First-principles data

A surface Cu atom (bonded to 9 Cu, and to F of the adsorbate; 0.1 Å above the adsorbate-free surface's top heavy atom; one of 2 alike) beside intact adsorbed AlF3 on pristine copper (111) substrate (coverage 1.14 per nm²) was studied in r2SCAN ΔSCF on r2SCAN+rVV10 geometries (remark: its lab check passed, but had no case like this), where its E_B(Cu 2p3/2) (E_F = 0, calibrated to one experimental line) equals 932.49 eV, its ΔBE(Cu 2p3/2) vs. the substrate peak equals -0.31 eV, its Cu 2p3/2 CLS in the initial-state approximation, relative to the substrate peak equals -0.35 eV and its Cu 2p3/2 XPS shift due to final-state effects, measured from the substrate's own peak equals 0.04 eV.